With DFT (LDA), we obtain for rhombohedral In3Sc4N7 (R3m) (remark: doubtful: it includes the strain energy of another functional's geometry) an energy measured from that of the R-3m ordering with an unlike-pair fraction of 29% of -0.582 meV/atom.